formula, space group, system, theory, remark, calculated E_gap [eV], observed
CaMg₂Sb₂, C2/m, -, HSE06@PBE, -, 1.3, -
2H delafossite CuO₂Y, -, -, LDA+U, -, 2.9, CuO2Y (phase not stated): optical gap 3.5 eV
HfPt₃Sc₂, Immm, -, HISS, -, 0.0, -
BInN₄Sc₂, Pm, -, PBEsol, -, 1.1, -
LaY2Rh3C6, C2, -, r²SCAN+D3(BJ)+SOC, -, 0.0, -
H₆IrK₂Na, Fm3̄m, -, evGW@r²SCAN, -, 5.3, -
ordered InSe₀.₂₅S₀.₇₅, Cm, -0.5% biaxial strain in the (100) plane, r²SCAN50, -, 3.8, -
ordered CaMg₀.₅Zn₀.₅Ga₂Al, C222, -, HSE06, -, 0.0, -
GaIn₂Zr, I4/mmm, at 0.5 GPa, PBEsol+SOC, -, 0.0, -
Br₄CdI₂InTl, C2, -, HSE06, -, 3.1, -
KCd2InSe4, I-42m, +3% biaxial strain in the (001) plane, HSE06, doubtful: it relaxed to a cell whose proportions differ from the given one's by over 8%, 1.5, -
PdPt₂Se₃Te₃, R3, -, vdW-DF-cx, -, 0.0, -
CsCl-type MnZn, -, on the lattice of MnAl, r²SCAN, -, 0.0, -
CGe₁₃, I4̄m2, "+2% biaxial strain in the (001) plane, other dimensions held", r²SCAN+SOC, -, 0.0, -
Ca₂IrLa₂, P4/mmm, -, HSE06, -, 0.0, -
gallium(III) arsenide (GaAs), -, -, ωB97X, -, 5.5, band gap 1.4 eV (zincblende)
GeMgNa₂Te₄, I4̄, -, PBEsol, -, 0.9, -
SnGeO3, R-3, -, GW (G0W0 from r²SCAN), -, 3.5, -
Si2Se2SO, C2, -, HSE06, -, 3.6, -
As₂CdGe₂, R3̄m, -, r²SCAN+rVV10+SOC, -, 0.0, -
Cu5Sn, P2/m, -, HSE12s+SOC, -, 0.0, "Cu5Sn (phase not stated): band gap 0 eV (metallic, no gap)"
Hf₃N₄V, P6̄m2, -, HSE12s, -, 0.0, -
ordered Mg₀.₅Hg₀.₅SnP₂, I4̄, -, HSE06, -, 1.3, -
ZrMoSe3Te, P3m1, at 4 GPa, MS-B86bl, -, 0.0, -
ordered Sn₀.₅Ge₀.₅Se₀.₅Te₀.₅, R3m, -1.5% biaxial strain in the (0001) plane, HISS, -, 0.5, -
stannite Cu2ZnSiTe4, I-42m, at 3 GPa, GW (G0W0 from HSE06), -, 1.2, "Cu2ZnSiTe4 (tetragonal, I-42m) at ambient pressure: band gap 1.47 eV"
Ga₂I₆Sn, R3, -, PBEsol+D3(BJ), -, 1.9, -
ordered K₀.₅Rb₀.₅HF₂, I422, -, PBE0, -, 9.8, -
BiNi₆Sb, Cmmm, -, HSE06, doubtful: it relaxed to a cell whose proportions differ from the given one's by over 8%, 0.0, -
Cl₄CsK₂Tl, P2/m, "+2.4% biaxial strain in the (001) plane, other dimensions held", HISS, -, 5.5, -
ordered LaTa₀.₅Nb₀.₅S₄, C2, -, HSE06, -, 1.3, -
As₃In₇P₃Sb, R3m, -, HSE06, -, 0.0, -